Calculated properties

formula & space group & case & functional & strain energy per atom [meV per atom] & average in-plane stress (tensile positive) [GPa] \\
\hline
Mg₃V₂O₈ (magnesium orthovanadate) & Cmce & -1% equibiaxial strain in (001) & DFT (r2SCAN) & 1.644 & -2.432 \\
KYS₂ & R3̄m & +2% (112̄0) biaxial strain, out-of-plane dimension fixed & DFT (r2SCAN) & 6.884 & 2.036 \\